DFT results

1. manganese iron boride (Mn$_{40}$Fe$_{15}$B) (P1, #1): DFT (r2SCAN) mean atomic volume 13.3 A^3/atom
2. NaNb9C6S6 (P31m): DFT (r2SCAN) mean atomic volume 15.9 A^3/atom